Q: What does r²SCAN molecular dynamics give for the recoil ejection of Cl from the surface of Si(100)-(2×1):H surface (initially one H per dimer atom) with HCl added at a coverage of 2.5 nm⁻² (outermost Cl coordinated to 1 Si of the surface, one run after a 4.792 eV kick straight out along the normal, lateral cell area 1.18 nm², 0 K)?
A: The spin moment inside the atomic spheres of the chlorine at 10.2 fs is 0.00 μB, the spin moment inside the atomic spheres of the chlorine at 22.09 fs is 0.00 μB, the spin moment inside the atomic spheres of the chlorine at 35.26 fs is 0.00 μB, the spin moment inside the atomic spheres of the chlorine at 57.26 fs is 0.00 μB, the spin moment inside the atomic spheres of the chlorine at 118.86 fs is 0.05 μB and the spin moment inside the atomic spheres of the chlorine at 190.52 fs is 0.08 μB.